{"formula": "NaLaHf2O6", "sg": "Fm-3m", "xc": "PBE", "mass per unit volume [g/cm³]": 7.373, "average nearest-neighbor distance [Å]": 2.223, "lattice constant a [Å]": 8.213, "closest interatomic contact involving hafnium [Å]": 2.053}
{"formula": "InGaS3", "case": "sheet, on the lattice of InGaSe3", "xc": "HSE03", "remark": "doubtful", "electron affinity χ [eV]": 6.29}
{"formula": "GeN4Sn2", "sg": "#6", "xc": "PBEsol", "enthalpy of formation [eV per atom]": 0.11}
{"formula": "CuS4V2", "sg": "#227", "xc": "vdW-DF-cx", "near-Fermi-level density of states (DOS, window half-width ≈ 0.4 eV) [states/eV per atom]": 0.814, "spin polarization around the Fermi energy [%]": 66.62, "highest spin magnetic moment among all atomic sites [μB]": 1.360}